According to HISS, V_O with NH added near the interface of m-HfO2(001) on a-SiO2 (at a depth of 6.2 Å in amorphous SiO2 from interface 1) (remark: one site in one model; includes a wider rearrangement of the stack; not checked against measurements) has a passivation reaction energy (negative if exothermic) exchanging atoms with N2 molecules and H2 molecules (Fermi level at mid-gap of monoclinic HfO2) of -0.41 eV and a passivation reaction energy (negative if exothermic) from NH3, releasing H2 (Fermi level at mid-gap of monoclinic HfO2) of 0.82 eV.
According to r²SCAN, S substituting for Si at the coincidence interface of B20 CoSi(001) with bcc Ta(110) (solute replaces Si, solute–interface distance 0.5 Å, concentration 1 atom per 1.15 nm², surface meshes matched 6:15, azimuthal rotation 1°, epitaxial strains in Ta of 2.7% and -3.2%) (remark: not checked against measurements; an idealized interface, with no sites tried inside the Ta; r2SCAN probably overstates its magnetism; the host has moments that may be an artifact; the interface was relaxed in a higher electronic state) has a segregation energy E_seg (zero: solute substituting in bulk CoSi, negative: bound) of -1.67 eV.
At the optB88-vdW//rev-vdW-DF2 level, O2* on C2H5-precovered Ru(0001), 4.9 C2H5 nm⁻² (slab cell with a surface area of 1.02 nm²) (remark: the same calculation in rev-vdW-DF2 missed its lab check on clean surfaces; an adsorbed state may be short-lived; the layer has a lower arrangement that the search missed; the search may have missed a lower arrangement of the layer) shows an adsorbate binding energy (negative = attractive) of -1.23 eV.
At the r²SCAN level, an O atom (neighbours Ga at 1.87 Å (which has 4 O), Zn at 2.06 Å (5 O), In at 2.15 Å (4 O), Zn at 2.34 Å (3 O); 2.36 Å from the defect) at an O vacancy with one H 2.9 Å away (charge -1; as H on metal; the missing O was bonded to 2 In and 2 Ga; the metals nearest to the vacant site are Zn at 0.9 Å, In at 2.2 Å, In at 2.4 Å, Ga at 2.6 Å and Zn at 3.4 Å) in amorphous In-Ga-Zn oxide (In:Ga:Zn = 2:3:1) (remark: such values missed their lab check; a learned potential made the glass; metals trap two of the electrons, and in HSE06 such forms are almost never as stable as charge +1) shows an oxygen-17 quadrupolar coupling C_Q of 3.69 MHz and an EFG asymmetry parameter η of 0.58.
According to HSE, the W_Al defect in AlN (aluminium nitride) (charge +1, spin 1, about C3v symmetry, nucleus: N with 4 Al at 1.86 to 1.90 Å, 4.23 Å from the atom with the most spin, mean of 6 alike) has a smallest-magnitude principal value of the ¹⁴N hyperfine tensor of 0.38 MHz, a ¹⁴N HFC principal value Aii (second largest in magnitude) of 0.42 MHz, a largest-magnitude principal value of the ¹⁴N hyperfine tensor of 0.72 MHz and a core-polarization correction to the ¹⁴N Fermi-contact hyperfine coupling of -0.04 MHz.
According to r2SCAN+rVV10, a B atom (bonded to 4 H and B; 1.8 Å above the adsorbate-free surface's top heavy atom) of intact adsorbed B2H6 on bare β-Si3N4 (0001) surface (at a coverage of 0.67/nm²) (remark: the surface is metastable, as it has a lower form; at best metastable, as a reacted form is lower) has a d_min(B–H) of 1.18 Å, a length of the longest boron–hydrogen bond of 1.32 Å and a B–B bond length of 1.72 Å.
According to HSE06 ΔSCF on r2SCAN geometries, Rh on Ge's site in rutile GeO2 in P42/mnm (charge -1, atom: O with 2 Ge at 1.84 to 1.85 Å and 1 Rh at 1.99 Å, 2.0 Å from the defect) (remark: such values missed their lab check) has an O 1s binding energy shift with respect to the pristine bulk of -0.78 eV.
According to HSE06 on r2SCAN+rVV10 geometries, monoclinic ZrO2 (P21/c) with uncompensated O vacancies on 1.56% of O sites (constrained to polar-phase (111) (ε_biaxial = +2%), own most stable orientation, Zr32O63 per cell) (remark: not checked against measurements) has an offset of the highest occupied level from that of the polar Pca2_1 film, aligned at the anions of -0.15 eV and a CBM position referenced to the CBM of the polar Pca21 film, using anion alignment of 0.01 eV.
According to HSE, the N_O–Si_Hf complex in ordered Hf0.5Zr0.5O2 in Pc (polar orthorhombic phase, Hf and Zr in alternate (001) planes, charge +2, spin 1/2, on the O site with 2 Hf and 2 Zr at a mean 2.19 Å, about C1 symmetry, nucleus: Si with 3 O at 1.64 to 1.66 Å and 1 N at 1.81 Å, part of the defect, 1.81 Å from the atom with the most spin) (remark: the isotropic part lacks core polarization) has a ²⁹Si isotropic hyperfine coupling constant of 27.0 MHz and an anisotropic part b of the silicon-29 hyperfine interaction (where A∥ = a + 2b) of 0.71 MHz.
At the r2SCAN on HSE06 geometries level, the B_Ga–P_N complex in GaN (gallium mononitride) (charge +1, spin 1/2, about Cs symmetry, nucleus: N with 1 B at 1.58 Å and 3 Ga at 2.00 to 2.09 Å, 2.87 Å from the atom with the most spin) (remark: this charge is never the stable one) shows a ¹⁴N NQCC of -1.00 MHz and a N↑ − N↓ in the atom's Voronoi cell of 0.092 electrons.
At the r2SCAN+rVV10 level, one Se atom on free-standing monolayer 1H-MoS2 with O in place of one S of the upper face (transition-state structure for through-plane transport) (remark: bonds of the sheet break open; new bonds form within the sheet; within the noise) shows an ω_harm of the guest (3rd highest mode, frozen sheet) of 89 cm⁻¹.
At the r²SCAN level, an O atom (bonded to 2 In and 2 Zn; 3.00 Å from the defect) at an O vacancy holding one H (charge +1; as H on metal; the missing O was bonded to 1 In, 1 Ga and 2 Zn; nearest metals Ga at 1.8 Å, Zn at 2.0 Å, In at 2.5 Å, Zn at 2.6 Å and Ga at 3.2 Å) in amorphous oxide with a metal composition of In:Ga:Zn = 1:1:4 (remark: such values missed their lab check; a learned potential made the glass) shows an oxygen-17 quadrupolar coupling C_Q of -2.23 MHz and an EFG asymmetry parameter η of 0.88.
According to RPBE at r2SCAN's lattice, the N_O defect in ferroelectric orthorhombic hafnium(IV) oxide (charge +2, at a 3-fold site of O, C1 symmetry, local vibrational mode: the only one, mainly a stretch of O-N) (remark: its lab check passed, but had no case like this) has a wave number within the harmonic approximation of 928 cm⁻¹.
At the LAK ΔSCF on r2SCAN geometries level, an O atom (of a hydroxyl; neighbours Ga at 1.87 Å (which has 4 O), In at 2.37 Å (6 O); H at 0.970 Å; 0.97 Å from the defect) at interstitial H (charge -1; as a hydroxyl; nearest metals Ga at 2.4 Å, In at 2.7 Å, Ga at 3.0 Å, Ga at 3.3 Å and Ga at 3.4 Å) in amorphous oxide with a metal composition of In:Ga:Zn = 1:4:1 (remark: a learned potential made the glass; metals trap two of the electrons, and in HSE06 such forms are almost never as stable as charge +1; includes a lasting rearrangement of the glass; without the cell's charged background, about 0.2 eV higher per unit of positive charge) shows an O 1s core-level binding energy shift relative to the O average in the defect-free film of 1.39 eV.
According to RPBE ΔSCF on r2SCAN+rVV10 geometries, a surface Ti atom (bonded to 8 Si, and to Cl of the adsorbate; 0.1 Å above the adsorbate-free surface's top heavy atom; one of 2 alike) beside reacted SnCl4 (split into Cl2Sn (on Si and Ti) and 2 × Cl (on Ti)) on clean C54-TiSi2(001) (at a coverage of 0.64/nm²) (remark: its lab check passed, but had no case like this; the thin slab distorts; the surface is metastable, as it has a lower form; other products may be lower) has a Ti 2p3/2 binding energy shift relative to the substrate peak of 0.84 eV.
At the DD-r2SCAN level, the Si_C–V_C complex in 4H-carborundum in P63mc (one C(h) and one C(k) site, total magnetic moment 1 μB in charge state +1 and 0 μB in charge state 0, metastable configuration for charge +1) (remark: such barriers missed their lab check, and real ones can be far lower) shows a classical barrier for electron capture at charge state +1 (configuration-coordinate diagram) of 1.61 eV, a Marcus activation energy for electron capture by the defect in charge state +1 of 0.87 eV and a Marcus hole-capture barrier, q = 0 of 0.33 eV.
At the r²SCAN level, an O atom (bonded to 1 In and 3 Zn; 3.04 Å from the defect) at interstitial H (charge +1; as a hydroxyl; nearest metals Zn at 2.5 Å, Zn at 2.5 Å, Zn at 2.5 Å, Zn at 2.6 Å and Zn at 2.8 Å) in amorphous oxide with a metal composition of In:Ga:Zn = 5:1:6 (remark: not checked against measurements; a learned potential made the glass; includes a lasting rearrangement of the glass; without the cell's charged background, about 0.2 eV higher per unit of positive charge; with the core hole its sign may differ) shows an initial-state O 1s core-level binding energy shift relative to the O average in the defect-free film of 0.07 eV and an initial-state ΔBE(O 1s) vs. the same atom without the defect of 0.20 eV.
At the r2SCAN on HSE06 geometries level, the Cl_O–Ge_Al complex in alpha-aluminum(III) oxide in R-3c (charge -1, spin 1/2, about C1 symmetry, nucleus: Ge with 3 O at 2.01 to 2.10 Å and 1 Cl at 2.65 Å, part of the defect and with the most spin) (remark: the isotropic part lacks core polarization) shows an isotropic hyperfine coupling A_iso of the ⁷³Ge nucleus of 33.1 MHz and an anisotropic ⁷³Ge hyperfine coupling constant b (A∥ = a + 2b) of -43.9 MHz.
At the optB88-vdW//rev-vdW-DF2 level, the reaction BH3* → BH2* + H* on Mo(110) precovered with 6.2 I per nm² (1.12 nm² cell) (remark: the same calculation in rev-vdW-DF2 missed its lab check on clean surfaces' barriers; any barrier to entering the layer is left out) shows a transition-state energy referenced to the vapor-phase reactant of -1.61 eV.
According to RPBE//r2SCAN+rVV10, the etch step *GaBr2 + HBr(g) → *GaBr2-Br + H (on 1 O) (HBr splitting its H-Br bond; once the site has reacted with 2 HBr) on pristine β-Ga2O3(010) (A_cell = 1.37 nm²) (remark: not checked against measurements; other bonds change too; the surface is metastable, as it has a lower form) has a ΔE (separated reactants → product) of -1.06 eV.
At the ωB97M-V/SMD//B3LYP-D4 level, the second transition state in the aqueous cleavage of the Ge-O bond of Ge(GeH3)3-OH (a cluster model of germanium) by OH⁻ (3 further explicit waters, etchant at 1 mol/L, associative path; at this point: Ge-O breaks and H transfer) shows a Wiberg bond index of the Ge–O bond to the leaving group of 0.09, a charge of the central Ge in Knizia's intrinsic atomic orbital scheme of 0.46 e and an IAO charge q(O) of the leaving atom of -0.84 e.
At the r²SCAN level, an O atom (bonded to 3 In; 3.84 Å from the defect) at an O vacancy (charge 0; the missing O was bonded to 2 In and 1 Ga; nearest metals Ga at 1.6 Å, In at 1.9 Å, In at 2.6 Å, Ga at 3.1 Å and In at 3.6 Å) in amorphous In-Ga mixed oxide with a molar In-to-Ga ratio of 2:1 (remark: such values missed their lab check; a learned potential made the glass) shows an oxygen-17 quadrupolar coupling C_Q of 6.69 MHz and an EFG asymmetry parameter η of 0.33.
At the ωB97M-V//ωB97X-D3(BJ) level, the gas-phase dissociation BMe2(acac)⁺ → BMe(acac) + CH3⁺ (acac: acetylacetonato) (remark: not checked against measurements) shows a ΔE_diss(0 K) of 4.02 eV.
At the r²SCAN level, a Zn atom (bonded to 4 O; 3.85 Å from the defect) at an O vacancy with one H 2.2 Å away (charge -1; as H on metal; the missing O was bonded to 4 Zn; the metals nearest to the vacant site are Zn at 1.6 Å, Zn at 1.6 Å, Zn at 1.9 Å, Zn at 2.3 Å and Zn at 3.4 Å) in amorphous In-Zn mixed oxide with a molar In-to-Zn ratio of 1:5 (remark: not checked against measurements; a learned potential made the glass; it may ionize in a larger cell; metals trap two of the electrons, and in HSE06 such forms are almost never as stable as charge +1; without the cell's charged background, about 0.2 eV higher per unit of positive charge; with the core hole its sign may differ) shows an initial-state Zn 1s core-level binding energy shift relative to the Zn average in the defect-free film of -0.19 eV and an initial-state ΔBE(Zn 1s) vs. the same atom without the defect of -0.10 eV.